{"formula": "aqueous cleavage of the Si-O bond of Si(OH)2-O in the ring Si(OH)2O(SiH2O)4 (a cluster model of SiO2) by HF with HCl", "case": "associative mechanism, 3 additional explicit waters, preformed etchant complex at 1 mol/L", "xc": "LC-ωPBE-D3(BJ)/SMD//B3LYP-D4", "remark": "this method missed its lab check", "overall free-energy barrier ΔG‡ (25 °C, largest climb from the reactants or any earlier minimum) [kJ/mol]": 59.9, "common logarithm of the transition-state theory (TST) rate per bond per second with 1 molar pre-associated etchant at 25 °C": 2.3}
{"formula": "rupture of the Si–N linkage upon H2F3⁻ attack on Si(NH2)(OH)2–NH2 (a molecular model of silicon nitride) in aqueous media", "case": "plus 3 explicit H2O, etchant conc. 1 M, proceeding associatively", "xc": "LC-ωPBE-D3(BJ)/SMD//B3LYP-D4", "remark": "this method missed its lab check; ωB97M-V's Si-N barriers are far below those from measured etch rates", "overall free-energy barrier ΔG‡ (25 °C, largest climb from the reactants or any earlier minimum) [kJ/mol]": 35.3, "log10(k_Eyring/s⁻¹) per bond at 25 °C with 1 mol/L etchant": 6.6}
{"formula": "cleavage of the Si–O bond by HF in water for the Si(OH)2F-OSi(OH)3 cluster model of SiO2", "case": "plus 4 explicit H2O, etchant conc. 1 M, proceeding associatively", "xc": "PBE0-D3(BJ)/SMD//B3LYP-D4", "remark": "this method missed its lab check", "overall free-energy barrier ΔG‡ (25 °C, largest climb from the reactants or any earlier minimum) [kJ/mol]": 42.5, "log10(k_Eyring/s⁻¹) per bond at 25 °C with 1 mol/L etchant": 5.4}
{"formula": "the aqueous oxidation of the Si-Ge bond of SiH3-GeH3 (a cluster model of SiGe) by H2O2 with F⁻", "case": "3 further explicit waters, etchant at 1 mol/L, its parts already together, multistep oxidation", "xc": "ωB97M-V/C-PCM//B3LYP-D4", "remark": "this method missed its lab check; ωB97M-V's barriers for Ge and SiGe are far above those from measured etch rates", "overall free-energy barrier ΔG‡ (25 °C, largest climb from the reactants or any earlier minimum) [kJ/mol]": 95.1, "common logarithm of the transition-state theory (TST) rate per bond per second with 1 molar pre-associated etchant at 25 °C": -3.9}
{"formula": "water-induced Ti–N bond breaking at an oxidized titanium nitride surface under aqueous conditions (cluster model: TiF3-NH2)", "case": "model with 3 extra explicit waters, bond hydrolysis in pure water", "xc": "PBE0-D3(BJ)/SMD//B3LYP-D4", "remark": "this method missed its lab check; the metal has fewer neighbors than in many solids, so may react far more easily than its film; the metal may hold too few waters; ωB97M-V's barriers on metals are below measured ones", "overall free-energy barrier ΔG‡ (25 °C, largest climb from the reactants or any earlier minimum) [kJ/mol]": 45.8, "log₁₀(k_TST/s⁻¹) per bond (pure H₂O, 25 °C)": 4.8}
{"formula": "wet-etch step in which aqueous H3PO4 breaks the Ga-N bond of [Ga(OH)3-NH2]⁻ (model cluster for GaN at high pH)", "case": "extra explicit waters: 3, etchant: 1 M, path: new group binds to the metal first", "xc": "PBE0-D3(BJ)/SMD//B3LYP-D4", "remark": "this method missed its lab check; the metal has fewer neighbors than in many solids, so may react far more easily than its film; the metal may hold too few waters; ωB97M-V's barriers on metals are below measured ones", "overall free-energy barrier ΔG‡ (25 °C, largest climb from the reactants or any earlier minimum) [kJ/mol]": 34.9, "log10(k_Eyring/s⁻¹) per bond at 25 °C with 1 mol/L etchant": 6.7}
{"formula": "Si–Si bond oxidation in SiH2(SiH3)-SiH3 (Si cluster model) by aqueous HO2⁻", "case": "2 extra explicit H2O, [etchant] = 1 M, multistep oxidation pathway", "xc": "r²SCAN-D4/SMD//B3LYP-D4", "remark": "this method missed its lab check", "overall free-energy barrier ΔG‡ (25 °C, largest climb from the reactants or any earlier minimum) [kJ/mol]": 32.4, "log10(k_Eyring/s⁻¹) per bond at 25 °C with 1 mol/L etchant": 7.1}
{"formula": "HF2⁻-induced rupture of the Si–Si bond in the model silicon cluster SiH3-SiH3 in water", "case": "plus 4 explicit H2O, etchant conc. 1 M, proceeding associatively", "xc": "ωB97M-V/C-PCM//B3LYP-D4", "remark": "this method missed its lab check", "overall free-energy barrier ΔG‡ (25 °C, largest climb from the reactants or any earlier minimum) [kJ/mol]": 96.3, "log10(k_Eyring/s⁻¹) per bond at 25 °C with 1 mol/L etchant": -4.1}
{"formula": "aqueous oxidation of the Si-B bond of SiH2(OH)-BH3⁻ (a cluster model of boron-doped silicon) by H2O2 with HF", "case": "concerted oxidation pathway, 3 extra explicit waters, 1 mol L⁻¹ pre-associated etchant", "xc": "ωB97M-V/C-PCM//B3LYP-D4", "remark": "this method missed its lab check; another of the molecules may react from a side branch more easily; B3LYP-D4 and ωB97M-V disagree, so the saddle may be misplaced; probably too high, as this functional overestimates saddles with a long O-O bond", "overall free-energy barrier ΔG‡ (25 °C, largest climb from the reactants or any earlier minimum) [kJ/mol]": 124.5, "common logarithm of the transition-state theory (TST) rate per bond per second with 1 molar pre-associated etchant at 25 °C": -9.0}
{"formula": "wet-etch reaction in which aqueous HF2⁻ breaks the Si-Si bond of silicon modeled as a SiH2(SiH3)-SiH3 cluster", "case": "plus 2 explicit H2O, etchant conc. 1 M, proceeding associatively", "xc": "ωB97M-V/C-PCM//B3LYP-D4", "remark": "this method missed its lab check", "overall free-energy barrier ΔG‡ (25 °C, largest climb from the reactants or any earlier minimum) [kJ/mol]": 97.2, "log10(k_Eyring/s⁻¹) per bond at 25 °C with 1 mol/L etchant": -4.2}
{"formula": "aqueous H2O2/H3O⁺ oxidation of the In-P bond in the InP model cluster In(OH)2(H2O)-PH2", "case": "3 additional explicit water molecules, 1 M preassociated etchant, stepwise oxidation", "xc": "r²SCAN-D4/SMD//B3LYP-D4", "remark": "this method missed its lab check; the metal has fewer neighbors than in many solids, so may react far more easily than its film; the metal may hold too few waters; ωB97M-V's barriers on metals are below measured ones", "overall free-energy barrier ΔG‡ (25 °C, largest climb from the reactants or any earlier minimum) [kJ/mol]": 60.4, "common logarithm of the transition-state theory (TST) rate per bond per second with 1 molar pre-associated etchant at 25 °C": 2.2}
{"formula": "hydrolysis of the Si–H bond of the silicon cluster model Si(SiH3)3-H in water", "case": "direct pathway with no adduct intermediate, in pure water, 6 extra water molecules treated explicitly", "xc": "PBE0-D3(BJ)/SMD//B3LYP-D4", "remark": "this method missed its lab check", "overall free-energy barrier ΔG‡ (25 °C, largest climb from the reactants or any earlier minimum) [kJ/mol]": 134.0, "log₁₀(k_TST/s⁻¹) per bond (pure H₂O, 25 °C)": -10.7}
{"formula": "wet-etch reaction in which aqueous OH⁻ breaks the Si-Si bond of silicon modeled as a SiF3-Si(OH)3 cluster", "case": "3 extra explicit H2O, [etchant] = 1 M, associative alternative to the lowest pathway found", "xc": "LC-ωPBE-D3(BJ)/SMD//B3LYP-D4", "remark": "this method missed its lab check; the vibrations don't confirm a saddle", "overall free-energy barrier ΔG‡ (25 °C, largest climb from the reactants or any earlier minimum) [kJ/mol]": 118.9}
{"formula": "the aqueous cleavage of the Si-O bond of Si(OSiH3)(OH)F-OSiH3 (a cluster model of SiO2) by H3PO4 with H3O⁺", "case": "3 further explicit waters, etchant at 1 mol/L, its parts already together, associative path", "xc": "r²SCAN-D4/SMD//B3LYP-D4", "remark": "this method missed its lab check", "overall free-energy barrier ΔG‡ (25 °C, largest climb from the reactants or any earlier minimum) [kJ/mol]": 67.0, "common logarithm of the transition-state theory (TST) rate per bond per second with 1 molar pre-associated etchant at 25 °C": 1.0}
{"formula": "aqueous cleavage of the Si-O bond of Si(OH)2-O in the ring Si(OH)2O(SiH2O)3 (a cluster model of SiO2) by OH⁻ with N(CH3)4⁺", "case": "associative mechanism, 3 additional explicit waters, preformed etchant complex at 1 mol/L", "xc": "r²SCAN-D4/SMD//B3LYP-D4", "remark": "this method missed its lab check", "overall free-energy barrier ΔG‡ (25 °C, largest climb from the reactants or any earlier minimum) [kJ/mol]": 52.7, "common logarithm of the transition-state theory (TST) rate per bond per second with 1 molar pre-associated etchant at 25 °C": 3.6}
{"formula": "aqueous cleavage of the Si-O bond of Si-OH at a corner of the cage Si4O6, whose other corners bear H (a cluster model of SiO2) by acid hydrolysis with H3O⁺", "case": "plus 3 explicit H2O, etchant conc. 1 M, proceeding associatively", "xc": "r²SCAN-D4/SMD//B3LYP-D4", "remark": "this method missed its lab check; probably too high, as the hydronium must stay beside the bond", "overall free-energy barrier ΔG‡ (25 °C, largest climb from the reactants or any earlier minimum) [kJ/mol]": 66.5, "log10(k_Eyring/s⁻¹) per bond at 25 °C with 1 mol/L etchant": 1.1}
{"formula": "aqueous oxidation of the Ge-Si bond of Ge(OH)2-Si on an edge of a ten-atom cage cut from silicon and capped with H, as on a (100) face, with Si elsewhere (a cluster model of SiGe) by HO2⁻", "case": "3 extra explicit H2O, [etchant] = 1 M, multistep oxidation pathway", "xc": "LC-ωPBE-D3(BJ)/SMD//B3LYP-D4", "remark": "this method missed its lab check; ωB97M-V's barriers for Ge and SiGe are far above those from measured etch rates", "overall free-energy barrier ΔG‡ (25 °C, largest climb from the reactants or any earlier minimum) [kJ/mol]": 57.1, "log10(k_Eyring/s⁻¹) per bond at 25 °C with 1 mol/L etchant": 2.8}
{"formula": "the aqueous cleavage of the Si-Sb bond of Si(OH)3-SbH2 (a cluster model of antimony-doped silicon) by OH⁻", "case": "3 further explicit waters, etchant at 1 mol/L, associative path", "xc": "LC-ωPBE-D3(BJ)/SMD//B3LYP-D4", "remark": "this method missed its lab check", "overall free-energy barrier ΔG‡ (25 °C, largest climb from the reactants or any earlier minimum) [kJ/mol]": 54.4, "log10(k_Eyring/s⁻¹) per bond at 25 °C with 1 mol/L etchant": 3.3}
{"formula": "wet-chemical oxidation of the Ge-Si bond of the SiGe model cluster GeH(SiH3)(OH)-SiH3 by AcOOH with HF in water", "case": "3 additional explicit solvent waters, etchant standard state 1 mol/L, etchant pieces together from the start, non-lowest alternative, multistep oxidation", "xc": "ωB97M-V/SMD//B3LYP-D4", "remark": "this method missed its lab check; ωB97M-V's barriers for Ge and SiGe are far above those from measured etch rates", "overall free-energy barrier ΔG‡ (25 °C, largest climb from the reactants or any earlier minimum) [kJ/mol]": 81.1}
{"formula": "H3PO4-promoted Si–N hydrolysis of the silicon nitride model cluster Si(OH)3-NHSiF3 in water", "case": "plus 3 explicit H2O, etchant conc. 1 M, proceeding associatively", "xc": "ωB97M-V/C-PCM//B3LYP-D4", "remark": "this method missed its lab check; ωB97M-V's Si-N barriers are far below those from measured etch rates", "overall free-energy barrier ΔG‡ (25 °C, largest climb from the reactants or any earlier minimum) [kJ/mol]": 83.9, "log10(k_Eyring/s⁻¹) per bond at 25 °C with 1 mol/L etchant": -1.9}
{"formula": "the aqueous cleavage of the Ge-Si bond of Ge(SiH3)(OH)2-SiH3 (a cluster model of SiGe) by water", "case": "4 further explicit waters, in pure water, an alternative to the lowest path found, direct path with no adduct", "xc": "r²SCAN-D4/SMD//B3LYP-D4", "remark": "this method missed its lab check; ωB97M-V's barriers for Ge and SiGe are far above those from measured etch rates", "overall free-energy barrier ΔG‡ (25 °C, largest climb from the reactants or any earlier minimum) [kJ/mol]": 140.1}
{"formula": "cleavage of the In–N bond by H3PO4 in water for the In(OH)2(H2O)-NH2 cluster model of InN", "case": "1 M etchant, 3 extra explicit solvent waters, competing path to the lowest found, bond from metal to incoming group forms first", "xc": "LC-ωPBE-D3(BJ)/SMD//B3LYP-D4", "remark": "this method missed its lab check; the metal has fewer neighbors than in many solids, so may react far more easily than its film; the metal may hold too few waters; ωB97M-V's barriers on metals are below measured ones", "overall free-energy barrier ΔG‡ (25 °C, largest climb from the reactants or any earlier minimum) [kJ/mol]": 67.7}
{"formula": "the aqueous cleavage of the Si-N bond of Si(NH2)2(OH)-NHSiH3 (a cluster model of silicon nitride) by OH⁻", "case": "2 further explicit waters, etchant at 1 mol/L, an alternative to the lowest path found, associative path", "xc": "LC-ωPBE-D3(BJ)/SMD//B3LYP-D4", "remark": "this method missed its lab check; ωB97M-V's Si-N barriers are far below those from measured etch rates", "overall free-energy barrier ΔG‡ (25 °C, largest climb from the reactants or any earlier minimum) [kJ/mol]": 65.4}
{"formula": "the aqueous cleavage of the Si-N bond of Si(NH2)2(OH)-NHSiH3 (a cluster model of silicon nitride) by acid hydrolysis with H3O⁺", "case": "4 further explicit waters, etchant at 1 mol/L, an alternative to the lowest path found, associative path", "xc": "PBE0-D3(BJ)/SMD//B3LYP-D4", "remark": "this method missed its lab check; ωB97M-V's Si-N barriers are far below those from measured etch rates", "overall free-energy barrier ΔG‡ (25 °C, largest climb from the reactants or any earlier minimum) [kJ/mol]": 60.0}
{"formula": "reaction in which Br2 in water oxidizes the indium–antimony bond of the InSb model cluster In(OH)2(H2O)-SbH2", "case": "3 extra explicit H2O, [etchant] = 1 M, multistep oxidation pathway", "xc": "ωB97M-V/SMD//B3LYP-D4", "remark": "this method missed its lab check; the metal has fewer neighbors than in many solids, so may react far more easily than its film; the metal may hold too few waters; ωB97M-V's barriers on metals are below measured ones", "overall free-energy barrier ΔG‡ (25 °C, largest climb from the reactants or any earlier minimum) [kJ/mol]": 28.5, "log10(k_Eyring/s⁻¹) per bond at 25 °C with 1 mol/L etchant": 7.8}
{"formula": "aqueous oxidation of the Si-H bond of SiH(CH3)2-H (a cluster model of hydrogen-rich SiC or SiCO) by H2O2", "case": "one-step oxidation, [etchant] = 1 M, 3 extra explicit H2O", "xc": "ωB97M-V/SMD//B3LYP-D4", "remark": "this method missed its lab check", "overall free-energy barrier ΔG‡ (25 °C, largest climb from the reactants or any earlier minimum) [kJ/mol]": 147.8, "log10(k_Eyring/s⁻¹) per bond at 25 °C with 1 mol/L etchant": -13.1, "log10 of the dilute-limit bimolecular TST rate constant per bond in M⁻¹ s⁻¹ at 25 °C": -13.1}
{"formula": "wet-chemical oxidation of the Si-Ge bond of the SiGe model cluster SiH2(OH)-GeH3 by AcOOH with HF in water", "case": "3 additional explicit water molecules, 1 M preassociated etchant, stepwise oxidation", "xc": "ωB97M-V/C-PCM//B3LYP-D4", "remark": "this method missed its lab check; ωB97M-V's barriers for Ge and SiGe are far above those from measured etch rates", "overall free-energy barrier ΔG‡ (25 °C, largest climb from the reactants or any earlier minimum) [kJ/mol]": 92.5, "common logarithm of the transition-state theory (TST) rate per bond per second with 1 molar pre-associated etchant at 25 °C": -3.4}
{"formula": "Si–O scission in Si(OH)2F-OH by H2PO4⁻(aq)", "case": "3 extra explicit H2O, [etchant] = 1 M, associative alternative to the lowest pathway found", "xc": "PBE0-D3(BJ)/SMD//B3LYP-D4", "remark": "this method missed its lab check", "overall free-energy barrier ΔG‡ (25 °C, largest climb from the reactants or any earlier minimum) [kJ/mol]": 40.8}
{"formula": "the aqueous cleavage of the Si-O bond of SiH(SiH3)2-OH (a cluster model of silicon) by water", "case": "3 further explicit waters, in pure water, associative path", "xc": "ωB97M-V/C-PCM//B3LYP-D4", "remark": "this method missed its lab check", "overall free-energy barrier ΔG‡ (25 °C, largest climb from the reactants or any earlier minimum) [kJ/mol]": 100.3, "log₁₀(k_TST/s⁻¹) per bond (pure H₂O, 25 °C)": -4.8}
{"formula": "HF/HCl attack on the Si–N bond of Si(OSiH3)(NH2)2–NHSiH3 (SiON cluster model) in water", "case": "1 M pre-complexed etchant, +3 explicit H2O, associative route, alternative to the lowest route found", "xc": "r²SCAN-D4/SMD//B3LYP-D4", "remark": "this method missed its lab check; ωB97M-V's Si-N barriers are far below those from measured etch rates", "overall free-energy barrier ΔG‡ (25 °C, largest climb from the reactants or any earlier minimum) [kJ/mol]": 30.4}
{"formula": "NH3-promoted aqueous-phase hydrolysis of the Si-Ge linkage in the Si(GeH3)3-GeH3 cluster representing SiGe", "case": "plus 3 explicit H2O, etchant conc. 1 M, proceeding associatively", "xc": "LC-ωPBE-D3(BJ)/SMD//B3LYP-D4", "remark": "this method missed its lab check; ωB97M-V's barriers for Ge and SiGe are far above those from measured etch rates", "overall free-energy barrier ΔG‡ (25 °C, largest climb from the reactants or any earlier minimum) [kJ/mol]": 104.6, "log10(k_Eyring/s⁻¹) per bond at 25 °C with 1 mol/L etchant": -5.5}
{"formula": "splitting of the Si–Cl bond in Si(SiH3)3–Cl (a cluster mimicking Si after halogen-based etching) on reaction with NH3 under aqueous conditions", "case": "plus 3 explicit H2O, etchant conc. 1 M, proceeding associatively", "xc": "ωB97M-V/SMD//B3LYP-D4", "remark": "this method missed its lab check; rough, as its top isn't a saddle", "overall free-energy barrier ΔG‡ (25 °C, largest climb from the reactants or any earlier minimum) [kJ/mol]": 39.3, "log10(k_Eyring/s⁻¹) per bond at 25 °C with 1 mol/L etchant": 5.9, "log10 of the dilute-limit bimolecular TST rate constant per bond in M⁻¹ s⁻¹ at 25 °C": 5.9}